HSEsol predicts that ordered MgSe0.5Te0.5 (No. 166) has a theoretical band-gap energy of 1.11 eV. r²SCAN predicts that HfZr3C4 (Cm) (on the lattice of HfZr3B4) has a ⟨dNN⟩ of 2.151 Å and a mean distance between the carbon site and the 2 closest atoms of 2.277 Å. HSE gives Ba1 Co2 F6 (No. 162) (+1.6% uniaxial strain along [11-20]) a cell length c of 5.511 Å, a ρ of 4.287 g/cc, a ⟨dNN⟩ of 2.113 Å, a d_min(Co–first shell) of 2.051 Å, a maximum first-shell Co–neighbour separation r_max of 2.065 Å and an average Poisson strain of -0.623 %. HSE06+BSE gives Bi1 F6 Hg1 Li1 (No. 143) (+1% uniaxial strain along [0001], other dimensions held) a binding energy of the lowest zero-momentum exciton of 1.215 eV, an optical gap (lowest bright exciton) of 4.426 eV and a n(589 nm) with excitonic effects of 1.927. DD-r²SCANH gives Br1 Cl2 Nb1 O1 (No. 12) a theoretical band-gap energy of 3.94 eV. r²SCAN+D3(BJ) predicts that H1 Lu1 O1 Se1 (No. 11) has a formation energy per atom of -2.15 eV/atom. DD-RSH-CAM+SOC gives In2 Mg1 O6 Sn1 (No. 164) a theoretical band-gap energy of 2.36 eV. PET-OMAD-S (machine-learned potential) predicts that Ag2 Ga1 Sr1 (No. 166) has a formation energy per atom of -0.25 eV/atom.